Simulation summary

Compound; Symmetry; Method; Remark; Energy of mixing from TaMo2Se6 and TaMo2S6 in the Cm structure [meV/atom]
Mo2TaSe4S2; Cm, monoclinic; MACE-MPA-0 (machine-learned potential); doubtful: it includes the strain energy of another functional's geometry; -8.893